DFT results

## amorphous mixed oxide of indium, gallium and zinc in the atomic proportions 1:2:1, O atom (neighbours Ga at 1.89 Å (which has 4 O), Ga at 1.94 Å (5 O), Ga at 1.95 Å (4 O); 3.29 Å from the defect) at an O vacancy (charge +2; the missing O was bonded to 1 In and 2 Ga; nearest metals Ga at 2.1 Å, Ga at 2.3 Å, In at 3.2 Å, In at 3.4 Å and Ga at 3.5 Å)
r2SCAN with half a core hole results
remark: such values missed their lab check; a learned potential made the glass; the structure isn't a minimum in HSE06; includes a lasting rearrangement of the glass
O K-edge XANES onset shift (same atom, with defect minus without): 0.23 eV
O K-edge NEXAFS centroid shift referenced to the same atom without the defect: 0.08 eV

## amorphous InGaZnO4 with a low mass density of 5.53 g cm⁻³, O atom (of a hydroxyl; neighbours In at 2.09 Å (which has 5 O), In at 2.18 Å (5 O); H at 0.968 Å; 0.97 Å from the defect) at interstitial H (charge +1; as a hydroxyl; nearest metals In at 2.5 Å, In at 2.6 Å, Ga at 2.9 Å, In at 3.2 Å and In at 3.5 Å)
LAK with a full core hole on r2SCAN geometries results
remark: such values missed their lab check; a learned potential made the glass
O K-edge XANES onset shift (same atom, with defect minus without): 2.66 eV
O K-edge NEXAFS centroid shift referenced to the same atom without the defect: 0.98 eV

## amorphous indium-zinc oxide (5:1 In:Zn), O atom (of a hydroxyl; neighbours Zn at 2.04 Å (which has 5 O), In at 2.23 Å (5 O), In at 2.36 Å (6 O); H at 0.992 Å; 0.99 Å from the defect) at interstitial H (charge +1; as a hydroxyl; nearest metals Zn at 2.4 Å, In at 2.6 Å, Zn at 2.7 Å, In at 2.7 Å and In at 2.8 Å)
r2SCAN with half a core hole results
remark: such values missed their lab check; a learned potential made the glass
O K-edge XANES onset shift (same atom, with defect minus without): 2.29 eV
O K-edge NEXAFS centroid shift referenced to the same atom without the defect: 1.27 eV

## amorphous indium-gallium oxide (1:2 In:Ga), O atom (neighbours Ga at 1.88 Å (which has 5 O), In at 2.16 Å (5 O), In at 2.20 Å (5 O), Ga at 2.20 Å (5 O); 1.39 Å from the defect) at an O vacancy (charge 0; the missing O was bonded to 2 In and 2 Ga; nearest metals In at 1.8 Å, Ga at 2.1 Å, Ga at 2.1 Å, In at 2.6 Å and Ga at 3.3 Å)
r2SCAN with a full core hole results
remark: such values missed their lab check; a learned potential made the glass
O K-edge XANES onset shift (same atom, with defect minus without): 0.63 eV
O K-edge NEXAFS centroid shift referenced to the same atom without the defect: -0.33 eV

## amorphous Ga-Zn oxide (Ga:Zn = 1:2), O atom (neighbours Ga at 1.86 Å (which has 4 O), Zn at 2.02 Å (3 O), Zn at 2.03 Å (5 O), Zn at 2.15 Å (4 O); 2.67 Å from the defect) at an O vacancy (charge 0; the missing O was bonded to 1 Ga and 3 Zn; nearest metals Zn at 1.5 Å, Ga at 1.7 Å, Zn at 2.2 Å, Zn at 2.2 Å and Zn at 3.3 Å)
LAK with a full core hole on r2SCAN geometries results
remark: such values missed their lab check; a learned potential made the glass
O K-edge XANES onset shift (same atom, with defect minus without): -0.66 eV
O K-edge NEXAFS centroid shift referenced to the same atom without the defect: -0.10 eV

## amorphous gallium-zinc oxide (1:1 Ga:Zn), O atom (neighbours Ga at 1.88 Å (which has 4 O), Ga at 1.92 Å (4 O), Ga at 1.98 Å (4 O); 1.92 Å from the defect) at an O vacancy (charge +2; the missing O was bonded to 2 Ga and 2 Zn; nearest metals Ga at 1.8 Å, Ga at 2.4 Å, Zn at 2.5 Å, Zn at 2.8 Å and Zn at 2.8 Å)
r2SCAN with a full core hole results
remark: such values missed their lab check; a learned potential made the glass; includes a lasting rearrangement of the glass
O K-edge XANES onset shift (same atom, with defect minus without): 0.11 eV
O K-edge NEXAFS centroid shift referenced to the same atom without the defect: -0.23 eV

## amorphous indium-gallium oxide (1:1 In:Ga), O atom (neighbours Ga at 1.99 Å (which has 5 O), In at 2.15 Å (5 O), In at 2.18 Å (6 O), In at 2.45 Å (5 O); 2.8 Å from the defect) at an O vacancy (charge +2; the missing O was bonded to 3 In; nearest metals In at 2.7 Å, In at 2.7 Å, Ga at 2.8 Å, In at 2.9 Å and In at 3.2 Å)
LAK with a full core hole on r2SCAN geometries results
remark: such values missed their lab check; a learned potential made the glass
O K-edge XANES onset shift (same atom, with defect minus without): -0.12 eV
O K-edge NEXAFS centroid shift referenced to the same atom without the defect: -0.15 eV

## amorphous indium-zinc oxide (2:1 In:Zn), O atom (neighbours In at 2.08 Å (which has 6 O), In at 2.10 Å (5 O), In at 2.14 Å (5 O); 2.88 Å from the defect) at an O vacancy (charge 0; the missing O was bonded to 3 In; nearest metals In at 1.6 Å, In at 2.0 Å, In at 2.3 Å, In at 3.6 Å and In at 3.6 Å)
r2SCAN with half a core hole results
remark: such values missed their lab check; a learned potential made the glass; it may ionize in a larger cell
O K-edge XANES onset shift (same atom, with defect minus without): -0.26 eV
O K-edge NEXAFS centroid shift referenced to the same atom without the defect: -0.17 eV

## amorphous mixed oxide of indium, gallium and zinc in the atomic proportions 4:1:1, O atom (neighbours In at 2.10 Å (which has 6 O), In at 2.13 Å (6 O), In at 2.18 Å (5 O), In at 2.39 Å (4 O); 3.07 Å from the defect) at an O vacancy (charge 0; the missing O was bonded to 4 In; nearest metals In at 1.9 Å, In at 2.2 Å, In at 2.3 Å, In at 2.7 Å and In at 3.9 Å)
r2SCAN with half a core hole results
remark: such values missed their lab check; a learned potential made the glass
O K-edge XANES onset shift (same atom, with defect minus without): -1.22 eV
O K-edge NEXAFS centroid shift referenced to the same atom without the defect: -0.24 eV

## amorphous In-Ga-Zn oxide (In:Ga:Zn = 4:2:3), O atom (neighbours In at 2.08 Å (which has 5 O), Zn at 2.17 Å (4 O), In at 2.17 Å (5 O), In at 2.23 Å (6 O); 2.51 Å from the defect) at an O vacancy (charge 0; the missing O was bonded to 1 In, 1 Ga and 2 Zn; nearest metals Ga at 1.5 Å, Zn at 1.7 Å, Zn at 2.1 Å, In at 2.4 Å and Zn at 3.4 Å)
r2SCAN with half a core hole results
remark: such values missed their lab check; a learned potential made the glass
O K-edge XANES onset shift (same atom, with defect minus without): -0.34 eV
O K-edge NEXAFS centroid shift referenced to the same atom without the defect: -0.26 eV

## amorphous mixed oxide of indium, gallium and zinc in the atomic proportions 1:1:2, O atom (of a hydroxyl; neighbours Zn at 2.08 Å (which has 4 O), Zn at 2.11 Å (4 O), In at 2.13 Å (5 O); H at 0.988 Å; 0.99 Å from the defect) at interstitial H (charge +1; as a hydroxyl; nearest metals Zn at 2.4 Å, Zn at 2.6 Å, Ga at 2.6 Å, In at 2.8 Å and Ga at 2.8 Å)
r2SCAN with a full core hole results
remark: such values missed their lab check; a learned potential made the glass
O K-edge XANES onset shift (same atom, with defect minus without): 2.42 eV
O K-edge NEXAFS centroid shift referenced to the same atom without the defect: 0.88 eV

## amorphous mixed oxide of indium, gallium and zinc in the atomic proportions 5:1:6, O atom (neighbours Ga at 1.86 Å (which has 4 O), In at 2.13 Å (4 O), In at 2.19 Å (5 O); 1.49 Å from the defect) at an O vacancy (charge +2; the missing O was bonded to 2 In and 1 Ga; nearest metals Ga at 1.8 Å, In at 2.4 Å, In at 2.6 Å, Zn at 3.2 Å and In at 3.5 Å)
r2SCAN with half a core hole results
remark: such values missed their lab check; a learned potential made the glass
O K-edge XANES onset shift (same atom, with defect minus without): 0.35 eV
O K-edge NEXAFS centroid shift referenced to the same atom without the defect: -0.34 eV

## amorphous mixed oxide of indium, gallium and zinc in the atomic proportions 1:4:1, hydroxyl's O at interstitial H (charge +1)
LAK with a full core hole on r2SCAN geometries results
remark: such values missed their lab check; a learned potential made the glass; some sites include a lasting rearrangement of the glass
chemical shift of the O K-edge NEXAFS onset from the same atom's defect-free value, mean across 32 sites: 1.90 eV
shift of the O K-edge absorption threshold with respect to the same atom in the absence of the defect, minimum across 32 sites: 1.17 eV
O K-edge XANES onset shift vs. the same atom without the defect (max of 32 sites): 2.52 eV
variability (1 SD) of the O K-edge absorption threshold shift across 32 sites: 0.35 eV
averaged shift in the absorption threshold energy of the O K edge relative to the same atom without the defect, 7 sites bonded to 2 Ga: 1.69 eV
O K-edge onset shift relative to the same atom without the defect, averaged over the 6 sites bonded to 1 Ga and 1 Zn: 2.04 eV

## amorphous mixed oxide of indium, gallium and zinc in the atomic proportions 1:1:4, O atom (neighbours Ga at 1.91 Å (which has 4 O), Ga at 1.98 Å (4 O), Zn at 2.03 Å (4 O), In at 2.29 Å (5 O); 3.05 Å from the defect) at an O vacancy (charge +2; the missing O was bonded to 2 In and 2 Zn; nearest metals Zn at 2.2 Å, Zn at 2.2 Å, Ga at 2.7 Å, In at 2.8 Å and In at 2.9 Å)
LAK with a full core hole on r2SCAN geometries results
remark: such values missed their lab check; a learned potential made the glass
O K-edge XANES onset shift (same atom, with defect minus without): 0.59 eV
O K-edge NEXAFS centroid shift referenced to the same atom without the defect: 0.19 eV

## amorphous In-Ga oxide (In:Ga = 2:1), O atom (neighbours Ga at 1.88 Å (which has 4 O), In at 2.13 Å (5 O), In at 2.23 Å (5 O), In at 2.53 Å (6 O); 1.82 Å from the defect) at an O vacancy (charge +2; the missing O was bonded to 1 In and 2 Ga; nearest metals Ga at 2.1 Å, Ga at 2.2 Å, In at 2.3 Å, Ga at 3.2 Å and In at 3.5 Å)
LAK with a full core hole on r2SCAN geometries results
remark: such values missed their lab check; a learned potential made the glass
O K-edge XANES onset shift (same atom, with defect minus without): 0.45 eV
O K-edge NEXAFS centroid shift referenced to the same atom without the defect: -0.47 eV

## amorphous indium-zinc oxide (1:5 In:Zn), O atom (neighbours Zn at 1.88 Å (which has 3 O), Zn at 1.90 Å (4 O), Zn at 1.92 Å (4 O); 3.35 Å from the defect) at an O vacancy (charge 0; the missing O was bonded to 4 Zn; nearest metals Zn at 1.6 Å, Zn at 1.7 Å, Zn at 1.8 Å, Zn at 2.0 Å and Zn at 3.4 Å)
LAK with a full core hole on r2SCAN geometries results
remark: such values missed their lab check; a learned potential made the glass
O K-edge XANES onset shift (same atom, with defect minus without): -0.49 eV
O K-edge NEXAFS centroid shift referenced to the same atom without the defect: -0.21 eV